* pristine (100) surface of TiN, reaction [C8H17S]* + Mo(CO)6 → [C8H17S]Mo(CO)5* + CO at a full inhibitor layer of 1-octanethiol (bound by OctSH → C8H17S* + ½ H2; 5.6 per nm²), simulation cell cross-section 1.78 nm²: optB88-vdW//r²SCAN+rVV10 (remark: not checked against measurements; from a constrained structure, not a true saddle) transition-state energy (relative to the separated reactants) 9.40 eV, activation barrier (from the adsorbed state) 9.82 eV
* clean (110) facet of W, reaction Mo(C6H6)2 → C12H11Mo* + H* (by C-H scission) at a full inhibitor layer of acetylacetone (enol) (bound by Hacac → C5H7O2* + ½ H2; 2.7 per nm²), simulation cell cross-section 1.48 nm²: rev-vdW-DF2//r²SCAN+rVV10 (remark: not checked against measurements; an unconfirmed saddle; the top may be a constrained point on the way into the layer) activation barrier (from the adsorbed state) 3.25 eV
* bare Ru(0001) vs. a-SiO2 (4.1 OH/nm²), initial uptake of hydridodimethylaluminium with no inhibitor, partial pressure of the precursor: 10 Pa: transition-state theory on rev-vdW-DF2//r²SCAN+rVV10 (no better than guessing on published processes) (remark: this method missed its lab check on sticking probabilities; first steps on ideal surfaces, not a film's selectivity; one patch of a glass that a learned potential made; the slab has a lower form; this approach missed its lab check on selectivity; uptake on Ru(0001) may be too high) log10 of the uptake rate on Ru(0001) over that on SiO2 (150 °C) 0.0, log10 of the uptake rate on Ru(0001) over that on SiO2 (250 °C) 0.0, log10 of the uptake rate on Ru(0001) over that on SiO2 (350 °C) 0.0
* Mo(110), with half a layer of O in threefold hollows (2×1), reaction Ru(EtCp)2 → C14H17Ru* + H* (by C-H scission, with the H going to the surface's O; Ru(EtCp)2 = bis(ethylcyclopentadienyl)ruthenium), 1.12 nm² cell: rev-vdW-DF2//r²SCAN+rVV10 (remark: r2SCAN+rVV10 missed its lab check on barriers; crowded by its periodic images) activation barrier (from the adsorbed state) 0.54 eV, transition-state energy (relative to the separated reactants) -0.39 eV